Calculated properties

YGa3As2N2 (Pmm2, no. 25) by mBEEF (remark: doubtful: it includes the strain energy of another functional's geometry) → energy of mixing from YGa3N4 and YGa3As4 in the Pmm2 structure 138.8 meV/atom